Computed values

Q: What does r²SCAN+rVV10 give for an MFM capacitor at 0 V (ferroelectric: Pca21 Hf0.5Zr0.5O2 (001), both electrodes: Si-terminated CoSi2 (001)) (8 cation planes thick, ordered alloy, fluorite-type CoSi2 strained to fit the film, abrupt single-domain model, polarization counted from cubic fluorite, with 1/2 F added for each outermost cation at its top interface, polarized away from the top interface) (remark: not checked against measurements; the electrode is strained by up to 5.1%; an electrode reconstructed)?
A: The electric field across the film thickness (negative when opposing the polarisation) is 0.1 MV/cm.